Calculated properties

formula & case & theory & remark & log10(R_Ru(0001)/R_SiO₂) for uptake at 150 °C & log10(R_Ru(0001)/R_SiO₂) for uptake at 250 °C \\
\hline
pristine Ru(0001) compared to a-SiO₂ with a surface OH density of 4.1 per nm² & initial uptake of bis(acetylacetonato)dicarbonylruthenium after the inhibitor (dimethylamino)trimethylsilane (100 Pa; a layer with a one-molecule gap in each cell wherever it stays), precursor at 10 Pa & transition-state theory on optB88-vdW//r²SCAN+rVV10 (no better than guessing on published processes) & r2SCAN+rVV10 missed its lab check on sticking probabilities; first steps on ideal surfaces, not a film's selectivity; one patch of a glass that a learned potential made; the slab has a lower form; this approach missed its lab check on selectivity; uptake on Ru(0001) may be too high; uptake on SiO2 is rough & 14.5 & 13.2 \\